Simulation summary

* ordinary In-O bond in the near-interface region of a-SiO2 on a-InGaZnO4, model 2, 0.4 Å into the amorphous SiO2 from interface 1, total charge 0, reaction: among the atoms of In-O + HCl, a step that breaks In-O, In-O and In-O and forms In-O, In-O, In-Cl and Zn-O: HISS (remark: one path at one site in one model; an end point may not be fully relaxed; may include a change elsewhere in the stack; not checked against measurements) energy of the initial state with respect to the neutral site plus free HCl 0.90 eV